CH2CHC* → CHCHC* + H* on D0₂₃-ZrAl3(110), Al-terminated
functional: rev-vdW-DF2
d_TS(C-H), breaking bond: 1.53 Å
absolute value of the transition-state imaginary frequency, frozen slab: 740 cm-1
transition-state net Bader charge of the adsorbate: -3.10 e
ΔE_ZPE‡ for the forward reaction: -0.14 eV

NiSi(010) surface step CH3CH(CH3)NCH2(ad) → CH3CH(CH3)NCH(ad) + H(ad) (Ni/Si-terminated, cell edges b < a < c)
functional: rev-vdW-DF2
d_TS(C-H), breaking bond: 1.59 Å
absolute value of the transition-state imaginary frequency, frozen slab: 968 cm-1
transition-state net Bader charge of the adsorbate: -1.23 e
ΔE_ZPE‡ for the forward reaction: -0.20 eV

reaction Ru(CH2CHCHCH2)(PhEt)* → Ru(CH2CHCHCH)(PhEt)* + H* on Ru(0001) precovered with 5.0 O per nm², 1.59 nm² cell, PhEt: ethylbenzene
functional: rev-vdW-DF2
d_TS(C-H), breaking bond: 1.59 Å
absolute value of the transition-state imaginary frequency, frozen slab: 828 cm-1
transition-state net Bader charge of the adsorbate: -0.27 e
ΔE_ZPE‡ for the forward reaction: -0.11 eV

reaction Rh(hfac)(CO)2* + O* → Rh(CF3C(O)CC(CF3)O)(CO)2* + OH* on Rh(100), hfac: hexafluoroacetylacetonate
functional: rev-vdW-DF2
remark: the barrier may be too low, as DFT didn't follow the whole path
d_TS(C-H), breaking bond: 1.61 Å
transition-state H–O distance for the bond being formed: 1.10 Å
absolute value of the transition-state imaginary frequency, frozen slab: 348 cm-1
transition-state net Bader charge of the adsorbate: -1.76 e
ΔE_ZPE‡ for the forward reaction: -0.13 eV

reaction Ti(N(CH3)2)2Cl2* → Ti(CH3NCH2)(N(CH3)2)Cl2* + H* on Al-terminated Al3Ti(110) precovered with 7.1 CH3 per nm², slab area 1.4 × 10⁻¹⁴ cm² per cell
functional: rev-vdW-DF2
remark: the layer has a lower arrangement that the search missed; the program warned about an electronic state; the search may have missed a lower arrangement of the layer; the layer is metastable
d_TS(C-H), breaking bond: 1.97 Å
absolute value of the transition-state imaginary frequency, frozen slab: 166 cm-1
ΔE_ZPE‡ for the forward reaction: -0.16 eV

the reaction CpH* → (Cp)* + H* on Al/Cu-terminated η2-CuAl(001) (axes b < c < a)
functional: rev-vdW-DF2
d_TS(C-H), breaking bond: 1.70 Å
absolute value of the transition-state imaginary frequency, frozen slab: 644 cm-1
transition-state net Bader charge of the adsorbate: -1.45 e
ΔE_ZPE‡ for the forward reaction: -0.17 eV

*CH3C(CH3)NCHCH2 → *CH3C(CH3)NCHCH + *H on Ni2Al3(10-11) (Al-terminated)
functional: rev-vdW-DF2
d_TS(C-H), breaking bond: 1.71 Å
absolute value of the transition-state imaginary frequency, frozen slab: 1015 cm-1
transition-state net Bader charge of the adsorbate: -2.33 e
ΔE_ZPE‡ for the forward reaction: -0.21 eV

reaction Ru(Me-amd)* → Ru(CH3NC(CH3)NCH2)* + H* on Al/Ru-terminated RuAl(110), Me-amd: N,N'-dimethylacetamidinate
functional: rev-vdW-DF2
d_TS(C-H), breaking bond: 1.46 Å
absolute value of the transition-state imaginary frequency, frozen slab: 807 cm-1
transition-state net Bader charge of the adsorbate: -1.12 e
ΔE_ZPE‡ for the forward reaction: -0.15 eV

the reaction NiCp(NO)* → Ni(cyclo[CCHCHCHCH])(NO)* + H* on Si-terminated NiSi2(111) precovered with 2.6 N(CH3)2 per nm², 1.15 nm² cell
functional: rev-vdW-DF2
remark: the barrier may be too low, as DFT didn't follow the whole path
d_TS(C-H), breaking bond: 1.43 Å
absolute value of the transition-state imaginary frequency, frozen slab: 582 cm-1
transition-state net Bader charge of the adsorbate: -2.26 e
ΔE_ZPE‡ for the forward reaction: -0.16 eV

reaction Mo(N(CH3)2)4* → Mo(CH3NCH2)(N(CH3)2)3* + H* on Si-terminated tetragonal MoSi2(112) precovered with 4.8 CH3 per nm², slab area 1.65 × 10⁻¹⁴ cm² per cell
functional: rev-vdW-DF2
remark: the barrier may be too high, as the path starts above the reactants' lowest state
d_TS(C-H), breaking bond: 1.53 Å
absolute value of the transition-state imaginary frequency, frozen slab: 1183 cm-1
transition-state net Bader charge of the adsorbate: -0.14 e
ΔE_ZPE‡ for the forward reaction: -0.16 eV

dissociation of adsorbed CH2CHCH into adsorbed CHCHCH and H on Pt(111)
functional: rev-vdW-DF2
d_TS(C-H), breaking bond: 1.54 Å
absolute value of the transition-state imaginary frequency, frozen slab: 808 cm-1
transition-state net Bader charge of the adsorbate: -0.03 e
ΔE_ZPE‡ for the forward reaction: -0.13 eV

H loss from adsorbed CH3OH to give CH2OH* and H* on Mo(321) after preadsorption of 2.4 C5H5 per nm², slab area 1.67 × 10⁻¹⁴ cm² per cell
functional: rev-vdW-DF2
remark: the layer has a lower arrangement that the search missed
d_TS(C-H), breaking bond: 1.46 Å
absolute value of the transition-state imaginary frequency, frozen slab: 1047 cm-1
transition-state net Bader charge of the adsorbate: -0.46 e
ΔE_ZPE‡ for the forward reaction: -0.18 eV